Calculations on the point defect Ca_Ga in zinc-blende GaP (F-43m) (chemical potentials referenced to the elemental phases) with rev-vdW-DF2 with HSE06 band edges (remark: not checked against measurements) yield a formation energy ΔE_f with the Fermi level at the center of the bandgap of 0.55 eV and a favored charge state for the Fermi level at the gap center of -1 e.
With LAK on r2SCAN geometries, we obtain for an O atom (bonded to 3 In at 2.04 to 2.16 Å) in a-InGaO (In:Ga = 1:1) (pristine, quenched model 6) (remark: such values missed their lab check; a learned potential made the glass) a ¹⁷O C_Q of 4.86 MHz.
With PBEsol on HSE06 geometries, we obtain for the Hf_Al-V_Al associate in wurtzite AlN (P63mc) (charge +1, spin 3/2, about Cs symmetry, nucleus: Al with 4 N at 1.87 to 1.88 Å, 1.88 Å from the atom with the most spin, mean of 2 alike) (remark: the ground state is unsure) a ²⁷Al quadrupolar coupling constant of 2.83 MHz and an integrated spin magnetization in the atom's Voronoi volume of 0.002 electrons.
With HISS, we obtain for a Si dangling bond (backed by two Si and one Ge) with added H near the interface of nitrided SiO2 on Si0.75Ge0.25(110) strained to Si (z = 1.0 Å into Si0.75Ge0.25, with z = 0 at interface 2) (remark: one site in one model; a lower structure may be missing; the same calculation in HSE06 missed its lab check) a passivation reaction energy relative to H2 molecules, with the Fermi level at Si0.75Ge0.25 midgap (negative if exothermic) of -1.23 eV.
With LAK on r2SCAN geometries, we obtain for a Zn atom (bonded to 5 O; to 4 O without the defect; 3.57 Å from the defect) at an O vacancy (charge +2; the missing O was bonded to 1 Ga and 2 Zn; nearest metals Ga at 1.8 Å, Zn at 2.1 Å, Zn at 2.5 Å, Zn at 3.2 Å and Zn at 3.6 Å) in a-GaZnO (Ga:Zn = 1:5) (remark: such values missed their lab check; a learned potential made the glass) a C_Q(⁶⁷Zn) of -24.0 MHz.
Calculations on a Zn atom (bonded to 4 O; 3.94 Å from the defect) at an O vacancy holding one H (charge -1; as H on metal; the missing O was bonded to 4 Zn; nearest metals Zn at 1.8 Å, Zn at 1.8 Å, Zn at 2.0 Å, Zn at 2.2 Å and Ga at 3.1 Å) in amorphous Ga-Zn oxide (Ga:Zn = 1:2) with HSE06 on r2SCAN geometries (remark: such values missed their lab check; a learned potential made the glass; it may ionize in a larger cell; metals trap two of the electrons, and in HSE06 such forms are almost never as stable as charge +1) yield a C_Q(⁶⁷Zn) of -19.0 MHz.
Calculations on the reaction Ir(CH2CHCH2)(CO)3* → Ir(CH2CHCH)(CO)3* + H* on Ir(211) precovered with 7.7 CO per nm² (1.82 nm² cell) with harmonic transition-state theory on r2SCAN+rVV10//rev-vdW-DF2 (remark: the same calculation in rev-vdW-DF2 missed its lab check on clean surfaces' barriers; an adsorbed state may be short-lived; it may split as it lands; only an estimate, as no saddle converged; may be too fast, as any rise to the separated fragments isn't counted) yield a log10(k_f/s⁻¹) at 200 °C of 2.1, a log10(k_f/s⁻¹) at 300 °C of 4.1 and a log10(k_f/s⁻¹) at 400 °C of 5.6.
With r2SCAN on HSE06 geometries, we obtain for the F_O-O_N associate in Si2N2O (Cmc21) (charge +1, spin 1/2, about C1 symmetry, nucleus: N with 3 Si at 1.71 to 1.75 Å, 1.71 Å from the atom with the most spin) (remark: this charge is never the stable one; in a test radical the isotropic part was over 25% off the all-electron value) a ¹⁴N Fermi contact hyperfine constant of 21.9 MHz and an axial part b of the ¹⁴N hyperfine interaction (A∥ = a_iso + 2b) of 2.77 MHz.
With r2SCAN on HSE06 geometries, we obtain for the B_Si-Be_Si associate in 4H-SiC (4H polytype, charge 0, spin 1/2, on the hexagonal site of Si and the hexagonal site of Si, about C1 symmetry, nucleus: C with 1 Be at 1.81 Å and 3 Si at 1.86 Å, 3.07 Å from the atom with the most spin) (remark: the cell is far too small for this state) an integrated spin magnetization in the atom's Voronoi volume of 0.047 electrons.
With RPBE on rescaled r2SCAN geometries, we obtain for an additional S atom in a-Ti37Al27C36 (in one cell, at the most stable site, with nearby atoms Al 2.32, Ti 2.34, Ti 2.40, Ti 2.52, Ti 2.59 Å away, without zero-point energy) (remark: not checked against measurements; a site's energy may be too low, if the glass itself settled; a cell of the glass isn't fully settled; a most stable site has a host atom moved to another place, and a lower one may have been missed; a learned potential made the glass) a solution energy E_sol at the lowest-energy site (per atom, referenced to triplet S2 gas) of -2.25 eV.
With RPBE on rescaled r2SCAN geometries, we obtain for a pair of substitutional magnesium (replacing ruthenium) and interstitial oxygen atoms in Ru (P63/mmc) (96-atom host supercell, defects separated by 1.84 Å, no host atom adjacent to both, 3 ruthenium atoms next to the oxygen) (remark: not checked against measurements) a binding energy (positive for attraction) of 0.787 eV.
With ωB97X-D3(BJ), we obtain for the gas-phase proton-transfer reaction MoF6 + PH3 → Mo(PH2)F5 + HF an interatomic distance R(Mo-P) of the newly created bond in the first product of 2.45 Å, a Mayer bond order (MBO) of the newly formed Mo–P bond in the first product of 1.11, a Hirshfeld stockholder charge on the first product's molybdenum atom of 0.99 e, a H–F internuclear separation for the new bond in the second-listed product of 0.93 Å and a Mayer bond index for the H-F bond formed in the second product of 0.97.
With r2SCAN, we obtain for IrAl (CsCl prototype), Σ5 (310)[001] symmetric tilt GB, Co on Al site (replacing the most tightly squeezed aluminum atom, one solute atom for every 0.85 nm²) (remark: not checked against measurements) a segregation energy E_seg (zero: solute substituting in bulk IrAl, negative: bound) of 0.66 eV.
With r2SCAN, we obtain for ordered Co-for-Ti substitution (1 per 8 Ti sites) in TiN (Fm-3m) (neutral Ti7CoN8 cell of symmetry Fm-3m, in tension along [100], other stresses relaxed) a lateral strain normal to both the tensile axis and [010] at 15% elongation of -2.3 %, a lateral strain normal to both the tensile axis and [010] at 17.5% elongation of -2.6 % and a lateral strain normal to both the tensile axis and [010] at 20% elongation of -2.9 %.
With PBE0-D3(BJ)/SMD//B3LYP-D4, we obtain for the aqueous cleavage of the Al-N bond of Al(OH)2(H2O)-NHAl(OH)2(H2O) (a cluster model of AlN) by HCl (3 further explicit waters, etchant at 1 mol/L, its parts already together, direct path with no adduct) (remark: this method missed its lab check; the metal has fewer neighbors than in many solids, so may react far more easily than its film; the metal may hold too few waters; ωB97M-V's barriers on metals are below measured ones; forms with a further bridge, which can be much lower, were left out) a ΔG‡(25 °C, largest rise from reactants or any earlier minimum) of 58.5 kJ mol⁻¹ and a common logarithm of the transition-state theory (TST) rate per bond per second with 1 molar pre-associated etchant at 25 °C of 2.5.
With r2SCAN ΔSCF on r2SCAN+rVV10 geometries, we obtain for a surface O atom (bonded to H and Ti, and to Al of the adsorbate; donating an H bond to O; 0.1 Å below the adsorbate-free surface's top heavy atom) beside the adsorbed product of the step O-H* + AlMe2(OiPr) → O-AlMe(OiPr)* + CH4 on hydroxylated anatase TiO2(001), with 4.7 terminal OH per nm² (coverage 0.78 per nm²) (remark: its lab check passed, but had no case like this; the real surface's full reconstruction is left out; the product may have lower forms) an O 1s binding energy (referenced to the vacuum level of the adsorbate-free surface, calibrated to one measured line) of 537.53 eV, an O 1s relative binding energy (substrate line set to zero) of 1.88 eV, an initial-state contribution to the substrate-referenced oxygen 1s binding-energy shift of 0.47 eV and a final-state (screening) contribution to the O 1s binding energy shift from the substrate line of 1.41 eV.
Calculations on the band of the antisymmetric W-F stretch of F bonded to W (mixed with the motion of the slab's own bonds; the higher in wavenumber of 2 such; 2 modes per cell) at the reacting site after the step O-SiMe3* + WF6 → O-WF5* + SiMe3F (earlier: SiMe3(NMe2) binds at O-H and loses NMe2 as HNMe2) on α-cristobalite SiO2(101) with a single-silanol density of 4.9 nm⁻² (cell covering 1.6 square nanometres) with rev-vdW-DF2 (remark: the product may have lower forms) yield a mean length of the bonds involved in the stretch of 1.862 Å.
Calculations on gaseous Ta(NtBu)(NEtMe) (name: (tert-butylimido)(ethylmethylamido)tantalum) with binary-encounter-Bethe (BEB) theory on G0W0 levels//ωB97X-D3(BJ) (remark: not checked against measurements) yield a peak electron-impact total ionization cross section (TICS) of 32.4 Å² and an electron energy at the ionization cross section maximum of 68 eV.
With HSE06, we obtain for the Cl_O-V_O associate in Cu2O (Pn-3m) (energetically preferred configuration in each charge state) (remark: not checked against measurements) a relaxation volume ΔV_rel of the -1 charge state, Fermi energy at the valence band edge of -9.8 Å3, a relaxation volume ΔV_rel of the -1 charge state, Fermi energy at the conduction band edge of -13.6 Å3, a minimum dE_f/dε over defect orientations for biaxial tensile strain in the (001) plane, q = -1, E_F at the VBM of 9 meV/%, a maximum dE_f/dε over defect orientations for biaxial tensile strain in the (001) plane, q = -1, E_F at the VBM of 46 meV/%, a dE_f/dε for uniaxial stress ∥ [110] (ε > 0 in tension, q = -1, E_F = E_VBM, min. over orientations) of -44 meV/% and an upper limit over orientations of the formation energy vs. tensile strain slope, uniaxial stress along [110], charge -1, Fermi energy at the valence band edge of 75 meV/%.
Calculations on the point defect Pb_Y in YAG (Y3Al5O12) with r2SCAN yield a distance between Pb and its nearest neighbor O in the +1 charge state of 2.24 Å, an off-centre displacement of the Pb atom at charge +1 of 0.01 Å, a distance between Pb and its nearest neighbor O in the 0 charge state of 2.36 Å and an off-centre displacement of the Pb atom at charge 0 of 0.00 Å.
With PBEsol ΔSCF on HSE06 geometries, we obtain for an O atom (bonded to 1 H at 0.96 Å and 2 Al at 1.79 to 1.81 Å; bonded to the added H; 4.3 Å into the amorphous Al2O3 from the interface) at an O vacancy with added 2 H (charge +2; 1.4 Å into the amorphous Al2O3 from the interface) in a stack of amorphous Al2O3 on amorphous InGaZn4O7 (remark: atoms' shifts narrowly missed their lab check; one small model of the interface; includes a wider rearrangement of the stack) a ΔBE(O 1s) vs. the interior mean of defect-free amorphous Al2O3 of 1.70 eV, an initial-state (IS) core-level shift ΔE_IS of O 1s, with the mean binding energy inside the defect-free amorphous Al2O3 taken as zero of 1.13 eV and a final-state relaxation component of the oxygen 1s photoemission shift from the average line inside the amorphous Al2O3 before the defect is introduced of 0.57 eV.
With LAK on r2SCAN geometries, we obtain for an In atom (bonded to 6 O; to 5 O without the defect; 3.66 Å from the defect) at an O vacancy (charge 0; the missing O was bonded to 4 Zn; nearest metals Zn at 1.5 Å, Zn at 1.6 Å, Zn at 1.7 Å, Zn at 2.9 Å and Zn at 3.2 Å) in amorphous InGaZnO_x (In/Ga/Zn molar ratio 5/1/6) (remark: such values missed their lab check, which had only other elements; a learned potential made the glass) a C_Q (e²qQ/h) of ¹¹⁵In of 282 MHz.
With PBEsol ΔSCF on HSE06 geometries, we obtain for an O atom (bonded to 1 H at 0.98 Å and 1 Si at 1.66 Å with an angle of 115°; bonded to the added H; 0.4 Å into the amorphous InGaZnO4 from the interface) at an O vacancy with added 2 H (charge +4; 0.2 Å into the amorphous SiO2 from the interface) in a stack of atomistic model 2 of the all-amorphous SiO2-on-InGaZnO4 stack (remark: atoms' shifts narrowly missed their lab check; one small model of the interface; atoms move off their sites; the passivant doesn't stay bonded at the defect) an O 1s binding energy shift with respect to the same atom without the defect of 2.88 eV, a contribution of initial-state effects to the oxygen 1s XPS shift compared with the same atom without the defect of 2.27 eV and a final-state term of ΔE_B(O 1s) relative to the same atom in the defect-free model of 0.61 eV.
Calculations on the aqueous-phase reaction of H3PO4 with Ge(OH)(GeH3)2(OGeH3) to form P(O)(OH)2(OGe(OH)(GeH3)2) and GeH3(OH) (solutes in molecular (undissociated) form, 1 M in pure water, implicit solvation only) with DLPNO-CCSD(T)/CBS//B3LYP-D4 plus ωB97M-V/SMD solvation (remark: checked against only a few measurements) yield a free-energy change ΔG from reactants to products at 25 °C of -16.8 kJ mol⁻¹.